Simulation summary

DFT (r2SCAN) predicts that GaSn2Br4Cl [I4/mcm, tetragonal] has a hole mass in the heaviest direction of 2.33 mₑ, a density-of-states mass of the holes of 5.65 mₑ, a holes' distance to the next band at their edge of 0.14 eV, a holes' least distance to the next band, among the states near their edge of 0.00 eV, a ratio of the heavier carrier's mean mass to the lighter one's of 2.51 and a mean mass of the heavier carrier of 1.97 mₑ.